When the band of the O-C stretch of CH3 bonded to O (one mode per cell) at the reacting site before the step OMe* → H2C=O* + H* (earlier: OMe is adsorbed alone) on pristine Mo(110) slab (1.1 nm² cell) is calculated with GGA-PBEsol (remark: such values missed their lab check in r2SCAN+rVV10), the ν̃_harm is 1007 1/cm.
We ran HSE on O vacancy near the amorphous Y2O3/amorphous SiO2 interface (1.3 Å into the amorphous SiO2 from interface 1, at a site bonded to 2 Si + 1 Y) (remark: one site in one model; a metastable level; includes a wider rearrangement of the stack; not converged with the cell's size; this method missed its lab check) and found that its defect level (+2/+1) above EV of a-Y2O3 is 2.82 eV, its depth of the (+2/+1) defect level below the conduction band edge of amorphous Y2O3 is 2.33 eV, its defect level (+2/+1) above EV of a-SiO2 is 4.24 eV, its depth of the (+2/+1) defect level below the conduction band edge of amorphous SiO2 is 3.23 eV, its defect level (+1/0) above EV of a-Y2O3 is 1.79 eV and its depth of the (+1/0) defect level below the conduction band edge of amorphous Y2O3 is 3.36 eV.
We ran r²SCAN on Pd_Cu in a-Cu50Zr50 (mean over sites) (remark: a learned potential made the glass) and found that its Pd magmom is 0 μ_B and its nearest-neighbour distance from Pd is 2.57 Å.
We ran r²SCAN+rVV10 on 4H-SiC(0001), with one H on each top Si atom, after replacing 1.0 H per nm² by Cl (0.98 nm² cell) (remark: from a provisional projection; on the hexagonally stacked one of this polytype's two terraces) and found that its average ICOHP of the Cl-Si bonds for added Cl coordinated to 1 Si is -7.30 eV and its mean ICOBI per Cl–Si bond, added Cl with 1 Si neighbors is 0.85.
We ran binary-encounter-Bethe (BEB) theory on G0W0 levels//ωB97X-D3(BJ) on gaseous SiCl2(OiPr) (name: dichloro(isopropoxo)silicon) (remark: not checked against measurements) and found that its total electron-impact ionization cross section Q_ion(70 eV) is 19.7 Å², its total electron-impact ionization cross section Q_ion(100 eV) is 19.1 Å², its total electron-impact ionization cross section Q_ion(200 eV) is 15.0 Å², its total electron-impact ionization cross section Q_ion(500 eV) is 8.74 Å² and its total electron-impact ionization cross section Q_ion(1000 eV) is 5.27 Å².
When the reaction O-H* + O-Pd(acac)* → (O)2Pd* + Hacac (later ligand exchange; following O-H* + Pd(acac)2 → O-Pd(acac)* + Hacac; the grafted Pd is bonded to one O and one OH of the surface) on amorphous SiO2 surface with 4.1 OH groups per square nanometer (1.45 nm² cell) is calculated with HSE06-D3(BJ)//r²SCAN+rVV10 with a ωB97M-V cluster correction (remark: r2SCAN+rVV10 missed its lab check on barriers; may be largely strain; one patch of a glass that a learned potential made), the Ea from the initial state of the path is 1.06 eV and the reverse activation energy relative to the adsorbed products is 0.22 eV.
When CH3O adsorbed on the Al-terminated Al3Ta(110) surface pre-covered by 10.8 O nm⁻² (1.4 nm² cell) is calculated with rev-vdW-DF2 (remark: the surface itself rearranges; the layer rearranges into a lower form than its reference; the layer has a lower arrangement that the search missed), the net charge of the adsorbed species by Bader analysis is -0.90 e, the adsorbate-induced work function change is -0.24 eV and the highest harmonic wavenumber of the adsorbate is 3041 1/cm.
We ran GGA-PBEsol on intergranular diffusion of Ge along the Σ5 (210)[001] symmetrical tilt boundary in fcc Rh (remark: the same calculation in r2SCAN missed its lab check) and found that its segregation energy from the energetically most favorable site in bulk rhodium (negative if exothermic) is -0.87 eV.